We ran DFT (PBEsol) on VMnAg5 in Cm, no. 8 (+3.38% shear strain between [010] and [001]) (remark: not the ground state) and found that its average nearest-neighbour interatomic distance is 2.759 angstrom, its shortest V–X distance (X in the first shell) is 2.755 angstrom and its distance from V to its farthest first-shell neighbor is 2.910 angstrom.

When a sheet of SnS (+0.75% biaxial strain in its plane) is calculated with DFT (PBEsol), the average nearest-neighbour interatomic distance is 2.556 angstrom, the separation of the outermost nuclei along the surface normal is 2.809 angstrom, the shortest S–X distance (X in the first shell) is 2.556 angstrom and the distance from S to its farthest first-shell neighbor is 3.053 angstrom.